DFT results

4H-SiC, hydrogen at an interstitial site complexed with a silicon vacancy, Si(k) site, total magnetization 1 μ_B (q = -2) and 0 μ_B (q = -3) by HISS (remark: this method missed its lab check) → transition level above valence band (-2/-3) 2.99 eV, transition level below conduction band (-2/-3) 0.69 eV
monoclinic ZrO2, bismuth incorporated on the zirconium sublattice, total magnetic moment 0 μB for q = +1 and 1 μB for q = 0 by r²SCAN (remark: one charge is never the lowest (negative U); this method missed its lab check) → transition level above valence band (+1/0) 1.40 eV, transition level below conduction band (+1/0) 2.75 eV
zincblende GaP, gallium-on-phosphorus antisite, total magnetic moment 1 μB for q = -1 and 0 μB for q = -2 by DD-r²SCAN → transition level above valence band (-1/-2) 1.24 eV, transition level below conduction band (-1/-2) 1.12 eV
ordered Ga0.875Al0.125As (space group No. 216), nickel incorporated on the aluminum sublattice, ordered phase of the alloy by HSE (remark: spin-orbit coupling matters here, and is left out; less sure for a partly filled d or f shell; this method missed its lab check) → transition level above valence band (0/-1) 0.25 eV, transition level below conduction band (0/-1) 1.23 eV
single Ti atom adsorbed on free-standing monolayer 2H-WSe2 under −2% biaxial strain by r²SCAN+rVV10+SOC (remark: such values missed their lab check) → transition level above valence band (+2/+1) -0.51 eV, transition level below conduction band (+2/+1) 1.93 eV, transition level relative to the vacuum level (+2/+1) -5.54 eV
substitutional Ni on the P site in freestanding single-layer black phosphorus by r²SCAN+rVV10+SOC (remark: such values missed their lab check) → transition level above valence band (0/-1) 0.63 eV, transition level below conduction band (0/-1) 0.40 eV, transition level relative to the vacuum level (0/-1) -4.57 eV
monoclinic HfO2 (space group P21/c), Ca on Hf's site next to a vacancy of O, on the O site with 3 Hf neighbours at a mean 2.08 Å, net spin 0 μB at charge 0 and 1 μB at charge -1, in a metastable form at charge -1 by HSE → transition level above valence band (0/-1) 4.37 eV, transition level below conduction band (0/-1) 1.35 eV
InGaZnO4 (space group P2/m), Li on Zn's site next to interstitial F, with its cations ordered, net spin 2 μB at charge 0 and 1 μB at charge -1 by HISS (remark: the same atoms are lower as another defect; this method missed its lab check) → transition level above valence band (0/-1) 1.39 eV, transition level below conduction band (0/-1) 2.65 eV